1. hexagonal GaN, complex formed by a vacant Ga site and a Mn atom occupying a Ga lattice site, charge +2, spin 5/2, about Cs symmetry, nucleus: Ga with 4 N at 1.92 to 2.00 Å, 3.17 Å from the atom with the most spin, mean of 2 alike: DD-PBE0 on HSE06 geometries (remark: a state with opposed spins is lower; the ground state is unsure) quadrupole coupling eQVzz/h of ⁶⁹Ga 27.8 MHz, net spin on the atom (in its Voronoi cell) 0.010 electrons
2. β-Ga2O3 in C2/m, In on Ga's site next to Mg on Ga's site, charge +1, spin 1, on the Ga site with 6 O at a mean 2.00 Å and the Ga site with 6 O at a mean 2.00 Å, about C1 symmetry, nucleus: Ga with 6 O at 1.92 to 2.12 Å, 2.12 Å from the atom with the most spin: PBEsol on HSE06 geometries quadrupole coupling eQVzz/h of ⁶⁹Ga 16.2 MHz, net spin on the atom (in its Voronoi cell) -0.005 electrons